{"compound": "near-interfacial O_i defect in an a-Al2O3/a-In3GaZn2O8 stack", "system": "interface 2, 2.9 Å into a-Al2O3, bonds to 2 Al + 1 In (q = +2) and to 2 Al + 1 Zn (q = -2)", "method": "r²SCAN", "remark": "one site in one model; includes a wider rearrangement of the stack; the defect moves or rebonds away from this site; not converged with the cell's size; its depth differs with its charge; the same calculation in HSE06 missed its lab check", "U_eff = E(q+1) + E(q−1) − 2E(q) at q = -1 [eV]": -0.75}
{"compound": "molecular O2 trapped interstitially in an amorphous In/Ga/Zn oxide, In:Ga:Zn = 1:3:2", "system": "void-adjacent site where it sits as triplet O2 in charge state 0, neither O bonded to a metal", "method": "r²SCAN", "remark": "a learned potential made the glass; not checked against measurements, and a related check on crystals missed; one site in one model", "defect correlation energy U_eff [eV]": 0.32}
{"compound": "N on O's site near the interface of amorphous HfO2 on amorphous InGa3Zn2O8", "system": "1.9 Å into the amorphous HfO2 from interface 1, at a site bonded to 3 Hf + 1 Zn", "method": "TASK", "remark": "one site in one model; includes a wider rearrangement of the stack; not converged with the cell's size; the same calculation in HSE06 missed its lab check", "U_eff = E(q+1) + E(q−1) − 2E(q) at q = +4 [eV]": 1.08, "U_eff = E(q+1) + E(q−1) − 2E(q) at q = +3 [eV]": -0.01, "U_eff = E(q+1) + E(q−1) − 2E(q) at q = +2 [eV]": -0.92}
{"compound": "an Al vacancy near the interface of pseudomorphic Al0.5Ga0.5N on GaN(0001)", "system": "6.0 Å into the Al0.5Ga0.5N from interface 2, the N face, (000-1), of GaN against Al0.5Ga0.5N, at a site bonded to 4 N", "method": "r²SCAN", "remark": "one site in one model; the defect moves or rebonds away from this site; not converged with the cell's size; a broken-symmetry spin state; the same calculation in HSE06 missed its lab check", "U_eff = E(q+1) + E(q−1) − 2E(q) at q = +2 [eV]": -0.64}
{"compound": "V_In centre in the near-interface region of Al2O3 on cation-terminated In0.5Ga0.5As(001)", "system": "6.4 Å into the In0.5Ga0.5As from interface 2, the lower cation-terminated (001) face of In0.5Ga0.5As against Al2O3, at a site bonded to 4 As", "method": "HISS", "remark": "one site in one model; the same calculation in HSE06 missed its lab check", "U_eff = E(q+1) + E(q−1) − 2E(q) at q = -2 [eV]": 0.50}
{"compound": "interstitial H in the near-interface region of the HfO2/GaAs(110) system", "system": "5.4 Å into the amorphous HfO2 from interface 1, the upper (110) face of GaAs against HfO2, bonded to 1 O at charge +1, bonded to 2 Hf at charge -1", "method": "HSE", "remark": "one site in one model; the H stays a proton, with its electrons on the stack's own atoms; this method missed its lab check", "U_eff = E(q+1) + E(q−1) − 2E(q) at q = 0 [eV]": -2.93}
{"compound": "nitrogen vacancy near the interface of (0001)-oriented GaN with Al2SiO5", "system": "6.2 Å inside GaN from its N-polar (000-1) interface with Al2SiO5 (interface 2), bonded to 4 Ga", "method": "r²SCAN", "remark": "one site in one model; the same calculation in HSE06 missed its lab check", "U_eff = E(q+1) + E(q−1) − 2E(q) at q = +2 [eV]": -0.07, "U_eff = E(q+1) + E(q−1) − 2E(q) at q = +1 [eV]": 2.48, "U_eff = E(q+1) + E(q−1) − 2E(q) at q = 0 [eV]": 0.16}
{"compound": "P on Si's site near the interface of SiO2 on Si(001) (model 3)", "system": "layer: amorphous SiO2, distance from interface 2: 1.5 Å, bonded atoms: 4 O", "method": "r²SCAN", "remark": "one site in one model; includes a wider rearrangement of the stack; not converged with the cell's size; the same calculation in HSE06 missed its lab check", "U_eff = E(q+1) + E(q−1) − 2E(q) at q = 0 [eV]": 0.04}
{"compound": "near-interfacial O_i defect in an a-Al2O3/a-SiO2 stack", "system": "0.1 Å deep in the a-SiO2 layer measured from interface 2, with bonds to 1 Al and 1 O when charged +1, and to 3 Al when charged -2", "method": "TASK", "remark": "one site in one model; not converged with the cell's size; the same calculation in HSE06 missed its lab check", "U_eff = E(q+1) + E(q−1) − 2E(q) at q = 0 [eV]": -0.23}
{"compound": "C on Si's site near the interface of nitrided SiO2 on the polar faces of 4H-SiC", "system": "3.2 Å into the 4H-SiC from interface 1, the Si face, (0001), of 4H-SiC against nitrided SiO2, at a site bonded to 4 C", "method": "r²SCAN", "remark": "one site in one model; the same calculation in HSE06 missed its lab check", "U_eff = E(q+1) + E(q−1) − 2E(q) at q = 0 [eV]": 1.80}
{"compound": "interstitial H near Si3N4-covered polar faces of GaN", "system": "Ga-face (0001) GaN against a-Si3N4, interface 1, 1.0 Å into the amorphous side, neighbours 1 N (charge +1) or 1 Si (charge -1)", "method": "HISS", "remark": "one site in one model; the defect moves or rebonds away from this site; the same calculation in HSE06 missed its lab check", "U_eff = E(q+1) + E(q−1) − 2E(q) at q = 0 [eV]": -3.27}
{"compound": "interstitial H atom near the interface of a HfSiO4 layer on Si(001)", "system": "0.2 Å into the amorphous HfSiO4 from interface 1, the upper (001) face of Si against HfSiO4, bonded to 1 Hf + 1 Si at charge +1, bonded to 1 Si at charge -1", "method": "r²SCAN", "remark": "one site in one model; includes a wider rearrangement of the stack; its rebonding leaves an atom further out short of a bond; not converged with the cell's size; the same calculation in HSE06 missed its lab check", "U_eff = E(q+1) + E(q−1) − 2E(q) at q = 0 [eV]": -1.45}
{"compound": "Al on Si's site near the interface of Si3N4 on the polar faces of Al0.25Ga0.75N", "system": "2.6 Å into the amorphous Si3N4 from interface 1, the metal face, (0001), of Al0.25Ga0.75N against Si3N4, at a site bonded to 4 N", "method": "HSE", "remark": "one site in one model; involves a charge at which the stack's own anions bond to each other; the defect moves or rebonds away from this site; not converged with the cell's size; this method missed its lab check", "U_eff = E(q+1) + E(q−1) − 2E(q) at q = +1 [eV]": 0.28, "U_eff = E(q+1) + E(q−1) − 2E(q) at q = 0 [eV]": -0.40}
{"compound": "O-site N near the a-Al2O3/a-InGa3Zn2O8 interface", "system": "d = 1.1 Å from interface 1 into a-InGa3Zn2O8, first shell 2 Ga / 1 In", "method": "r²SCAN", "remark": "one site in one model; includes a wider rearrangement of the stack; not converged with the cell's size; an unsure charge correction; its depth differs with its charge; the same calculation in HSE06 missed its lab check", "U_eff = E(q+1) + E(q−1) − 2E(q) at q = +4 [eV]": 0.34, "U_eff = E(q+1) + E(q−1) − 2E(q) at q = +3 [eV]": 0.29}
{"compound": "interstitial H atom near the interface of a Si3N4 layer on Si(111)", "system": "2.4 Å deep in the Si from interface 1, bonds to 1 Si at charge +1 vs. 1 Si at charge -1", "method": "HSE", "remark": "one site in one model; this method missed its lab check", "U_eff = E(q+1) + E(q−1) − 2E(q) at q = 0 [eV]": -0.75}
{"compound": "substitutional Al on the Si site near the interface of SiO2 on the polar faces of Al0.25Ga0.75N", "system": "interface 2, Al0.25Ga0.75N (000-1) (N face)/amorphous SiO2, d = 5.7 Å into the SiO2, site bonded to 4 O atoms", "method": "r²SCAN", "remark": "one site in one model; the same calculation in HSE06 missed its lab check", "U_eff = E(q+1) + E(q−1) − 2E(q) at q = 0 [eV]": 0.89}
{"compound": "an O vacancy near the interface of amorphous ZrO2 on amorphous Al2O3", "system": "0.0 Å into the amorphous Al2O3 from interface 1, at a site bonded to 2 Al + 1 Zr", "method": "TASK", "remark": "one site in one model; not converged with the cell's size; an unsure charge correction; a lower structure may be missing; the same calculation in HSE06 missed its lab check", "U_eff = E(q+1) + E(q−1) − 2E(q) at q = +1 [eV]": -1.41}
{"compound": "Ga on Hf's site near the interface of amorphous HfO2 on amorphous InGaZnO4", "system": "0.6 Å into the amorphous HfO2 from interface 2, at a site bonded to 8 O", "method": "r²SCAN", "remark": "one site in one model; involves a charge at which the stack's own anions bond to each other; the same calculation in HSE06 missed its lab check", "U_eff = E(q+1) + E(q−1) − 2E(q) at q = 0 [eV]": 0.13}
{"compound": "O vacancy near the interface between amorphous SiO2 and monolayer MoS2, SiO2 on top", "system": "layer: amorphous SiO2, distance from interface 2: 7.3 Å, bonded atoms: 2 Si", "method": "HSE06+D3(BJ)", "remark": "one site in one model; not converged with the cell's size; this method missed its lab check", "U_eff = E(q+1) + E(q−1) − 2E(q) at q = +1 [eV]": -2.40}
{"compound": "interstitial O2 molecule in a-GaZnO with Ga:Zn = 1:1", "system": "mean over sites beside voids", "method": "HISS", "remark": "a learned potential made the glass; not checked against measurements, and a related check on crystals missed", "defect correlation energy U_eff [eV]": 0.06}
{"compound": "Zn on Si's site near the interface of amorphous SiO2 on amorphous InGaZnO4", "system": "0.8 Å into the amorphous SiO2 from interface 2, at a site bonded to 4 O", "method": "HSE", "remark": "one site in one model; includes a wider rearrangement of the stack; involves a charge at which the stack's own anions bond to each other; not converged with the cell's size; this method missed its lab check", "U_eff = E(q+1) + E(q−1) − 2E(q) at q = -1 [eV]": -0.20}
{"compound": "gallium vacancy near the interface of SiO2 with the two polar faces of GaN", "system": "0.6 Å inside GaN from its Ga-polar (0001) interface with SiO2 (interface 1), bonded to 3 N and 1 O", "method": "HISS", "remark": "one site in one model; includes a wider rearrangement of the stack; the carrier is trapped on other atoms nearby; the same calculation in HSE06 missed its lab check", "U_eff = E(q+1) + E(q−1) − 2E(q) at q = +1 [eV]": 2.50}
{"compound": "V_Ge near the SiO2/Ge(001) interface", "system": "3.4 Å from interface 1 into the Ge, bonded to 4 Ge atoms", "method": "HSE", "remark": "one site in one model; a nearby site is lower; a lower state of another sort isn't counted; not converged with the cell's size; this method missed its lab check", "U_eff = E(q+1) + E(q−1) − 2E(q) at q = 0 [eV]": 0.16, "U_eff = E(q+1) + E(q−1) − 2E(q) at q = -1 [eV]": 0.24}
{"compound": "an O vacancy near the interface of GeO2 on Ge(001)", "system": "0.9 Å into the amorphous GeO2 from interface 2, at a site bonded to 2 Ge", "method": "TASK", "remark": "one site in one model; the same calculation in HSE06 missed its lab check", "U_eff = E(q+1) + E(q−1) − 2E(q) at q = +1 [eV]": -1.83, "U_eff = E(q+1) + E(q−1) − 2E(q) at q = 0 [eV]": 3.72, "U_eff = E(q+1) + E(q−1) − 2E(q) at q = -1 [eV]": -1.06}